A sheet of ScSbSeTe2 was studied in DFT-HSE06 (remark: doubtful), where its electron affinity (EA) equals 4.94 eV.